| compound | symmetry | case | theory | remark | result |
|---|---|---|---|---|---|
| elementary step AlCl3* → AlCl2* + Cl* on the Al/Ni-terminated NiAl(110) surface precovered by 1.2 iPr-amd nm⁻² | - | 1.64 nm² cell, iPr-amd: N,N'-diisopropylacetamidinate | r2SCAN+rVV10//rev-vdW-DF2 | the same calculation in rev-vdW-DF2 missed its lab check on clean surfaces' barriers; the barrier may be too high, as the path starts above the reactants' lowest state | activation energy (Ea) relative to the adsorbed reactant state 0.54 eV; TS energy vs. gas-phase reactant -1.35 eV |
| low quartz (SiO2) | - | boron in an interstitial position, net magnetization 1 μB (q = 0), 0 μB (q = -1), metastable geometry for q = 0 | HISS | one charge is never the lowest (negative U); other motions may carry the capture; one vibration describes it poorly; such barriers missed their lab check, and real ones can be far lower | electron capture barrier from Marcus theory (initial charge state 0) 0.56 eV |
| hexagonal 4H-SiC(11-20), initially bare, with F adsorbed at 1.9 per nm² | - | removal of one surface atom as SiF(g), in-plane supercell area: 1.07 nm2 | RPBE//r2SCAN+rVV10 | not checked against measurements; an upper bound | lowest removal energy found among the sites, with any ligands supplied by the surface 4.68 eV |
| amorphous InGaZnO4 with a low mass density of 5.24 g cm⁻³ | - | O vacancy holding one H (charge 0; as H on metal; the missing O was bonded to 1 In and 2 Zn; nearest metals Zn at 1.6 Å, Zn at 2.0 Å, In at 2.1 Å, Zn at 3.8 Å and In at 4.0 Å) | HSE06 on r2SCAN geometries | not checked against measurements; a learned potential made the glass; it may ionize in a larger cell; this form is never the stable one in HSE06 | RMS field spread σB of the whole In, Ga and H EPR hyperfine pattern about its center of gravity 737.2 mT; standard deviation of the full EPR spectrum due to In, Ga and H hyperfine splittings excluding the largest-contributing nucleus 29.4 mT; spin delocalization (participation ratio, fraction of the ~170-atom cell) 0.026 |
| HfZrO4 | Pc | Mg on Hf's site next to W on Hf's site, polar orthorhombic phase, Hf and Zr in alternate (001) planes, charge -1, spin 1/2, about C1 symmetry, nucleus: W with 7 O at 1.92 to 2.27 Å, part of the defect and with the most spin | hybrid DFT (HSE06) | - | net spin within the atom's Voronoi cell 0.754 electrons; integrated s spin density inside the atomic PAW sphere 0.041 electrons; p-projected spin magnetization within the atom's PAW sphere 0.003 electrons; Nd↑ − Nd↓ in the atom's PAW sphere 0.737 electrons |
| sixfold-coordinated site on the α-AlF3 (01-12) surface | - | ligand transfer F* + AlCl(CH3)2 → CH3* + AlFCl(CH3), which hands CH3 to a top Al atom (originally bonded to 6 F; already with 1 CH3 in place of as many F), in-plane supercell area: 1.92 nm2 | RPBE//r2SCAN+rVV10 | not checked against measurements | initial-state adsorption energy E_ads (negative values indicate binding) -0.89 eV; reaction energy before product desorption, relative to the separated reactants 0.73 eV; reaction energy with the surface in its lowest-energy configuration found, separated reactants to separated products 0.96 eV |
| AlN | - | defect pair of aluminum-site magnesium and aluminum-site zirconium, charge +1, spin 1/2, about Cs symmetry, nucleus: N with 4 Al at 1.89 Å, 2.89 Å from the atom with the most spin, mean of 2 alike | DD-PBE0 on HSE06 geometries | - | ¹⁴N Fermi contact hyperfine constant 2.57 MHz; ¹⁴N anisotropic hyperfine constant b (A∥ = a + 2b) 3.43 MHz; ¹⁴N NQCC 0.40 MHz; net spin within the atom's Voronoi cell 0.061 electrons |
| an O vacancy near the interface of orthorhombic Hf0.5Zr0.5O2(100) on amorphous SiO2 | - | 5.0 Å into the amorphous SiO2 from interface 1, total charge 0, reaction: Si-Si + HF → Si-F + H-Si | HISS + transition-state theory with a kT/h prefactor | one path at one site in one model; may include a change elsewhere in the stack; not checked against measurements | base-10 logarithm of the zero-point-corrected forward rate in s⁻¹ at 125 °C -4.6; base-10 logarithm of the zero-point-corrected forward rate in s⁻¹ at 400 °C 2.8; log10 of the backward rate constant in s⁻¹, including ZPE correction, at 125 °C -26.4; log10 of the backward rate constant in s⁻¹, including ZPE correction, at 400 °C -10.1 |